{"formula": "In-Ga-Zn oxide (amorphous, 3:2:1 metal atomic ratio)", "case": "Ga atom (bonded to 5 O; 3.75 Å from the defect) at interstitial H (charge -1; as H on metal; nearest metals Ga at 1.5 Å, In at 2.3 Å, Ga at 3.4 Å, Ga at 3.7 Å and Zn at 3.8 Å)", "xc": "HSE06 on r2SCAN geometries", "remark": "such values missed their lab check; a learned potential made the glass; usually not the lowest form at this charge; includes a lasting rearrangement of the glass", "⁷¹Ga quadrupolar coupling constant C_Q [MHz]": 13.9}
{"formula": "the reaction HCOOH* → HCO* + OH* on Ir(111) precovered with 7.8 Cl per nm²", "case": "1.03 nm² cell", "xc": "r2SCAN+rVV10//rev-vdW-DF2", "remark": "not checked against measurements; the layer rearranges into a higher form than its reference, and a lower one may exist; the search may have missed a lower arrangement of the layer", "reaction energy relative to isolated adsorbed species, without coadsorbate interactions [eV]": 0.62}